In4TeSe2S (P3m1), Sb replacing Se (site 2 of 2), on 1 of 8 sublattice sites by PET-OMat-S+D3(BJ) (machine-learned potential) -> substitution energy 1.66 eV
Ga2AlPAs2 (I-4m2), Hg replacing Al, on 1 of 5 sublattice sites by rev-vdW-DF2 (remark: doubtful: it includes the strain energy of another functional's geometry) -> substitution energy 2.28 eV
SnSi2Ge3 (P1), Ga replacing Sn (site 2 of 2), on 1 of 4 sublattice sites by optB88-vdW (remark: doubtful: it includes the strain energy of another functional's geometry) -> substitution energy -0.33 eV
hexagonal lithium peroxide, N replacing O, on 1 of 16 sublattice sites by SevenNet-l3i5 (machine-learned potential) -> substitution energy 2.41 eV
4H-silicon carbide (P6_3mc), B replacing C (site 1 of 2), on 1 of 16 sublattice sites by PBEsol (remark: doubtful) -> substitution energy 2.09 eV
orthorhombic osmium diboride (Pmmn), Fe replacing Os, on 1 of 8 sublattice sites by r2SCAN (remark: doubtful: it includes the strain energy of another functional's geometry) -> substitution energy 0.37 eV
Co3NiGeSi3 (R3), Ga replacing Ge, on 1 of 4 sublattice sites by vdW-DF-cx (remark: doubtful: it includes the strain energy of another functional's geometry) -> substitution energy -0.57 eV
TaNbMo2Al12 (Pmmm), W replacing Mo, on 1 of 4 sublattice sites by r2SCAN -> substitution energy 0.45 eV
LaB6 (Pm-3m), Ca substituting for La, 1 in 4 by PET-MAD-S 1.6 (machine-learned potential) -> substitution energy 0.66 eV
NiTe2 (Pa-3), Co substituting for Ni, 1 in 8 by r2SCAN (remark: doubtful) -> substitution energy 0.24 eV
GaSb (gallium antimonide) (R3m), Zn replacing Ga, -1.5% (111) epitaxial strain, dopant fraction 1/16 by PET-OMat-S (machine-learned potential) -> substitution energy 0.16 eV
ScTaO4 (scandium tantalate) (Pnc2), La replacing Sc, on 1 of 4 sublattice sites by PBEsol -> substitution energy 0.75 eV
CuAlCr4S8 (I-4m2), Br substituting for S (next to 3 Cr and 1 Cu), 1 in 16 by PBE -> substitution energy 0.79 eV
NbWMo (P3m1), Ti replacing Nb, on 1 of 9 sublattice sites by PBEsol -> substitution energy -0.14 eV
wurtzite boron phosphide, Ge replacing P, on 1 of 18 sublattice sites by PBEsol -> substitution energy 1.99 eV
Ru5Rh2 (C2/m), Au replacing Rh, on 1 of 10 sublattice sites by r2SCAN -> substitution energy 0.74 eV
nitratine (sodium nitrate), Mg replacing Na, on 1 of 8 sublattice sites by PBE (remark: doubtful: it includes the strain energy of another functional's geometry) -> substitution energy 0.22 eV
TiTaAlC (P-3m1), Zn replacing Al, on 1 of 8 sublattice sites by PBE -> substitution energy 0.66 eV
MoSSe (P-6m2), Sb replacing Se, +2% (0001) epitaxial strain, dopant fraction 1/8 by r2SCAN+rVV10 (remark: doubtful: it includes the strain energy of another functional's geometry) -> substitution energy 2.15 eV
LiZnP (F-43m), Pb substituting for Li, 1 in 16 by PBE (remark: doubtful: it includes the strain energy of another functional's geometry) -> substitution energy 4.75 eV
InSnO3Br (Pmmm), Ga replacing Sn, on 1 of 4 sublattice sites by PET-MAD-S 1.6 (machine-learned potential) -> substitution energy 1.90 eV
In2GaAl2Sb5 (Cm), Sn substituting for In, 1 in 6 by r2SCAN -> substitution energy 1.13 eV
Ge11Si3 (P1), In replacing Ge (site 6 of 11), on 1 of 22 sublattice sites by PET-MAD-S 1.6 (machine-learned potential) -> substitution energy 0.40 eV
WMoO6 (P4/nmm), Nb substituting for Mo, 1 in 4 by PET-OMAD-S (machine-learned potential) -> substitution energy -1.06 eV